PET-MAD-S 1.6 (machine-learned potential) run on CdTiPAs [R3m, no. 160], biaxially strained by -2% in the (0001) plane finished: volume per atom = 25 Å³/atom
PBEsol run on Fe₂Co₃Ni₃ [Fmmm, no. 69] finished: heat of formation = 0.0 eV per atom
PBE0@PBE run on CsTlP₂S₆ [Imm2, no. 44], biaxially strained by +1.2% in the (100) plane finished: theoretical lowest direct bandgap = 3.552 eV
MACE-MPA-0 (machine-learned potential) run on CaHgBi [P6̄2m, no. 189] finished: lowest ω_opt(Γ) (< 0 if imaginary) = -26.76 cm⁻¹
HSE06 run on VNbO₄ [Cmmm, no. 65] finished: highest spin moment of any atom = 1.508 μ_B
EAM (force field) run on CuAl₇ [C2/m, no. 12], at p = 1.5 GPa finished: volume per atom = 15 Å³/atom
EAM (force field) run on bcc Au finished: C11 = 148.8 GPa, C12 = 156.7 GPa, C44 = 53.33 GPa
GW (G0W0@PBE) run on ordered In₀.₅Ga₀.₅P [P3m1, no. 156], +2% axial strain in the [0001] direction finished: theoretical lowest direct bandgap = 1.209 eV; vs expt.: unstrained In0.5Ga0.5P (alloy, F-43m): band gap 1.92 eV (298 K, totally disordered alloy, near 1:1 Ga:In)